compound  symmetry  case  method  remark  result
TaO$_{2}$Br (tantalum dioxybromide)  No. 123  -  GW (G₀W₀@PBE)  -  calculated bandgap 2.13 eV
K2TaBiO6  P4/mmm  at 4 GPa  WC  -  calculated bandgap 0.00 eV
CrCl3  -  sheet, +2% biaxial strain in its plane  HSE06 hybrid DFT  -  largest atomic spin magnetic moment 3.001 μB
ordered WSe$_{1.5}$Te$_{0.5}$  No. 156  biaxially strained by +1% in the (0001) plane, cell otherwise fixed  rev-vdW-DF2  -  calculated bandgap 0.77 eV
AlCrO3  R3c  -  GGA-PBE  -  ΔE$_{f}$ -2.44 eV per atom
ordered Ge$_{0.5}$Sn$_{0.5}$O  No. 99  pressurized to 2 GPa  HSE03+SOC  -  calculated direct gap E$_{g}$,dir 2.002 eV
GaAl3N4  P-4m2  -1.2% biaxial strain in the (110) plane  CHGNet 0.3.0 (machine-learned potential)  without LO-TO splitting  highest optical phonon frequency at Γ 738 cm^-1
ordered W$_{0.125}$Mo$_{0.875}$  No. 10  -  GGA-PBEsol  -  electronic DOS in a window of about ±0.2 eV centered on the Fermi energy 0.628 states/eV per atom
MnNiSSe  No. 26  ε_[100] = +0.5%, uniaxial  GGA-PBEsol  -  electronic DOS in a window of about ±0.2 eV centered on the Fermi energy 0.424 states/eV per atom; spin polarization near E$_{F}$ 79.09 %; largest atomic spin magnetic moment 3.346 μB
Ti$_{2}$W$_{2}$CoCu$_{3}$  No. 107  -  EAM (force field)  doubtful: it relaxed to a cell whose proportions differ from the given one's by over 8%  K$_{0}$ 161 GPa
Cr$_{3}$MnGaIn  No. 99  -  GGA-PBE  -  volume per atom 13.5 A^3/atom
NaAgGa$_{8}$  No. 12  -  GGA-PBEsol  doubtful  volume per atom 19.2 A^3/atom